Computed values

the (221) cubic Ag₃PO₄ surface (P4̄3n) was studied in DFT-r2SCAN (remark: perhaps lowered by a distortion), where its surface formation energy equals 0.65 J/m^2.
Within the study of a defect (r2SCAN+rVV10, against HSE06's band edges), interstitial H in Ge3SiTe4 (Pmn21) is found to have a defect formation enthalpy at mid-gap EF under the growth conditions most favourable to the defect of 1.29 eV.
Within DFT-r2SCAN, the (130) surface of orthorhombic Ba₂BiO₂(AsO₄) (Cmc2₁) is found to have an IP of 4.61 eV.
Within r2SCAN+rVV10, cubic OsTeS (P2₁3) (elements: metals) is found to have a lowest energy change on exchanging the positions of two dissimilar atoms of 4.42 eV.
Within the study of a defect (r2SCAN, against HSE06's band edges), the point defect Vac_{O} in monoclinic LiInO₂ (C2/m) is found to have an energy to form one oxygen vacancy in the most reducing (O-poor) limit, with the Fermi level at the centre of the band gap of -0.85 eV.
monoclinic CuMgBeAlS₄ (P2₁/c) was studied in DFT-r2SCAN, where its ΔEf equals -1.13 eV atom⁻¹.
rhombohedral Mg₂Al₆B₂C₅ (R3̄c) was studied in DFT-HSE06, where its calculated Eg equals 1.40 eV.
Within DFT-r2SCAN, the (110) tetragonal Be₁₅Tl₂Ge₁₅P₃₂ surface (P4̄) is found to have a surface formation energy of 1.02 J/m^2.
the (011) orthorhombic Cu₂NS₄ surface (Pca2₁) was studied in r2SCAN+rVV10 (remark: perhaps lowered by a distortion), where its surface formation energy equals 0.49 J/m^2.
tetragonal TiGeBi (P4/nmm) was studied in DFT-r2SCAN, where its mean atomic volume equals 20.1 Å3/atom.
Within DFT-r2SCAN, orthorhombic Hf₂TiAu₂B₄ (Immm) is found to have a ΔEf of -0.83 eV atom⁻¹.
orthorhombic Ba₃Y₂Zr₂Si₁₆N₂₈ (Cmm2) was studied in DFT-r2SCAN, where its compression modulus equals 195 GPa.